Calculated properties

At the DD-r²SCANH level, KNdPdO3 (C2/m) (remark: 4f levels left out) shows a calculated band gap of 2.83 eV.
At the r2SCAN level, Pb4AuCs3 (Pmmn, #59) shows a calculated band gap of 0.72 eV.